Calculated properties

H₂O precursor or reactant on a fluorinated hexagonal wurtzite ZnO(101̄0) surface with 11.9 fluorine atoms per nm², adsorbed without dissociation, 0.75/nm² | r²SCAN+rVV10 (remark: the surface is metastable, as it has a lower form) | shortest interfacial O-Zn bond, adsorbate O to substrate Zn: 2.03 angstrom | shortest hydrogen bond (O-H···O), adsorbate H to acceptor: 1.61 angstrom | largest O-H bond length change upon adsorption: 0.042 angstrom